r2SCAN+U predicts that Na2TiF5 (space group P21/c) has an average Bader volume of Na of 8.4 Å^3, an average Bader volume of Ti of 8.1 Å^3 and an average Bader volume of F of 15.9 Å^3.

r2SCAN predicts that Zr5NbMn6 (space group Immm) has a Fermi-level DOS projected onto Zr 4d orbitals (per eV per Zr atom) of 0.82, a Fermi-level DOS projected onto Nb 4d orbitals (per eV per Nb atom) of 0.51 and a Fermi-level DOS projected onto Mn 3d orbitals (per eV per Mn atom) of 0.57.